Calculated properties

| Formula | System | Method | Remark | Result |
|---|---|---|---|---|
| Ge_db + F (site back-bonded to three Ge) near the interface of a SiO₂ film on a Ge(001) substrate | z = 1.0 Å into Ge, with z = 0 at interface 2 | HISS | one site in one model; the site was built around H, so may be tight; a lower structure may be missing; not checked against measurements | binding energy (positive if bound) relative to a free F atom (charge 0 before and after) 4.48 eV; binding energy (positive if bound) relative to a free F atom (Fermi level at the VBM of Ge) 4.48 eV; binding energy (positive if bound) relative to a free F atom (Fermi level at mid-gap of Ge) 4.21 eV; binding energy (positive if bound) relative to a free F atom (Fermi level at the CBM of Ge) 3.74 eV |
| an N dangling bond (backed by three Ga) with added F near the interface of SiO2 on the polar faces of Al0.25Ga0.75N | 1.1 Å into the Al0.25Ga0.75N from interface 2, the N face, (000-1), of Al0.25Ga0.75N against SiO2 | DFT-r2SCAN | one site in one model; the site was built around H, so may be tight; a lower structure may be missing; the passivant doesn't stay bonded at the defect; the defect moves or rebonds away from this site; not checked against measurements | binding energy (positive if bound) relative to a free F atom (charge -1 before and after) 1.76 eV; binding energy (positive if bound) relative to a free F atom (Fermi level at the CBM of Al0.25Ga0.75N) 2.62 eV |
| N dangling bond plus added F (two Si back-bonds) near the Si₃N₄/GaN polar-face interfaces | 5.4 Å deep in a-Si₃N₄ on Ga-face GaN (0001), interface 1 | DFT-HSE06 | one site in one model; the site was built around H, so may be tight; a lower structure may be missing; a nearby site is lower; a lower state of another sort isn't counted; not checked against measurements | binding energy (positive if bound) relative to a free F atom (charge 0 before and after) 1.82 eV; binding energy (positive if bound) relative to a free F atom (Fermi level at the VBM of GaN) 0.22 eV |
| interfacial N dangling bond backed by three Ga, with F added, in Al₂O₃/GaN(0001) | 1.3 Å deep in GaN, interface 2, N-face (000-1) GaN/Al₂O₃ | HISS | one site in one model; the site was built around H, so may be tight; a lower structure may be missing; the passivant doesn't stay bonded at the defect; the defect moves or rebonds away from this site; its depth differs with its charge; not checked against measurements | binding energy (positive if bound) relative to a free F atom (Fermi level at the CBM of GaN) 4.24 eV |